- Cu2ZnGeTe4 in I-42m, Sn substituting for Te, 1 in 16: r2SCAN+rVV10 ΔE_sub 1.45 eV
- W3Si5Ge in No. 5: optB88-vdW mixing energy relative to WSi2 and WGe2 in the P6222 structure 19.57 meV/atom
- BaRuIrGe2(100) in No. 119, 12.8 Å thick layer: vdW-DF2 density of electronic states g(E) within roughly 0.2 eV on either side of the Fermi level 0.511 states/eV per atom
- CsInBr3 in Fm-3m, (110) surface, 8.0 Å film: hybrid DFT (HSE06) calculated band gap Eg 2.69 eV
- Mg2CdSe2Te(100) in No. 36, 19.6 Å thick layer: DFT-PBEsol specific surface energy 0.43 J/m^2
- SrNiCu2 in No. 160, neutral vacant copper site (Va_Cu) (site 1 of 2), supercell size: 32 atoms: r2SCAN+rVV10 density of electronic states g(E) within roughly 0.4 eV on either side of the Fermi level 0.514 states/eV per atom
- A15 triniobium aluminide in No. 223: AM05 density of electronic states g(E) within roughly 0.4 eV on either side of the Fermi level 1.284 states/eV per atom
- Ba2Ca2PBiO in No. 107, neutral vacant phosphorus site (Va_P), supercell size: 35 atoms: DFT-PBEsol (remark: doubtful) net spin magnetisation per cell 0.500 μB, highest spin moment of any atom 0.015 μB
- K2NiF4-type barium orthostannate: HSE12 calculated band gap Eg 4.90 eV
- CaLa4Au5, (110) thin film, slab thickness ca. 10 Å, Miller indices {110} in the underlying cubic lattice, Li substitution at the outermost Ca positions: hybrid DFT (HSE06) (remark: doubtful: this k-mesh is coarse for a metal) E_vac − EF 2.83 eV
- Y2Sc2Ag7Hg in No. 1: PET-OMat-S (machine-learned potential) Hill shear modulus 31.08 GPa, isotropic Young's modulus in the Voigt–Reuss–Hill (VRH) scheme 82.19 GPa, highest Gamma-point phonon wavenumber of the calculated cell 203.4 1/cm, Poisson's ratio (Hill) 0.322, polycrystalline longitudinal sound velocity 3.803 km/s, polycrystalline transverse sound velocity 1.947 km/s
- SrPbCu4O6 in No. 12: DFT (LDA) (remark: doubtful: the cell and its end members may not have kept one structure) mixing energy relative to SrCu2O3 and PbCu2O3 in the Cmmm structure -3.898 meV/atom